DFT results

With HSE06, we obtain for a near-interfacial C_i defect in the SiO2-on-4H-SiC(11-20) structure (0.7 Å into the amorphous SiO2 from interface 2, bonded to 1 C + 1 O at charge +2, bonded to 1 C + 1 O + 1 Si at charge -2) (remark: one site in one model; a metastable level; this method missed its lab check) a transition level above valence band of 4H-SiC (+2/+1) of 1.72 eV, a transition level below conduction band of 4H-SiC (+2/+1) of 1.41 eV, a transition level above valence band of amorphous SiO2 (+2/+1) of 3.84 eV, a transition level below conduction band of amorphous SiO2 (+2/+1) of 3.63 eV, a transition level above valence band of 4H-SiC (+1/0) of 0.34 eV and a transition level below conduction band of 4H-SiC (+1/0) of 2.80 eV.
Calculations on a near-interfacial C_i defect in the Al2O3-on-4H-SiC(0001) structure (0.7 Å into the amorphous Al2O3 from interface 1, the Si face, (0001), of 4H-SiC against Al2O3, bonded to 1 C + 3 Si at charge +2, bonded to 4 Si at charge -2) with r2SCAN (remark: one site in one model; a metastable level in HSE06; includes a wider rearrangement of the stack; the defect moves or rebonds away from this site; its depth differs with its charge; the same calculation in HSE06 missed its lab check) yield a transition level above valence band of 4H-SiC (+1/0) of 0.71 eV.